ωB97X-D3(BJ) predicts that Ru(CH₂CHCH₂)₂ + Si₂H₆ → Ru(CH₂CHCH₂)₂(SiH₃)₂ (gas phase, oxidative addition) has a first reactant's Hirshfeld charge on ruthenium of 0.36 e, a second-reactant Si-Si bond length for the bond that reacts of 2.33 Å, a MBO(Si–Si) for the reacting bond in the second reactant of 0.95 and a net atomic charge of the reacting Si in reactant 2 by Hirshfeld partitioning of 0.2 e.